Calculated properties

| crystal | symmetry | case | functional | result | experimental value |
|---|---|---|---|---|---|
| RbCd3RhO5 | P2/m | - | r2SCAN meta-GGA | D_calc 7.51 g/cm^3; energy above the convex hull of competing phases 73 meV per atom; cohesive energy Ec 3.52 eV atom⁻¹ | - |
| CrCsF6Mn | Imma | - | DFT (PBE) | D_calc 3.88 g/cm^3; energy above the convex hull of competing phases -32 meV per atom; cohesive energy Ec 4.40 eV atom⁻¹ | CrCsF6Mn (cubic, Fd-3m): density 4.08 g/cm³ (pycnometry) |
| MgCd(BF4)F3 | P-3 | - | r2SCAN+rVV10 | magnetic moment 0.00 μB per atom | - |
| FeLiO4Si | Pc | - | DFT (PBE) | D_calc 2.90 g/cm^3; cohesive energy Ec 5.46 eV atom⁻¹ | - |
| BiCa2IrO6 | R-3 | - | r2SCAN meta-GGA | current spin polarization P (maximized over direction) 0.0 %; maximum altermagnetic spin splitting 0.00 eV; average altermagnetic spin splitting 0.000 eV | - |
| IrMgO6Sr2 | I4/m | transition: Néel | r2SCAN fit to orders, mean field | MFA antiferromagnetic transition temperature T_N by energy-mapping analysis 184 K | - |
| CuLaPd2 | Cmcm | - | DFT (PBE) | bulk elastic modulus 95 GPa | - |
| YBiV2O8 | I-4m2 | - | r2SCAN meta-GGA | formation energy from the elements -2.70 eV atom⁻¹ | - |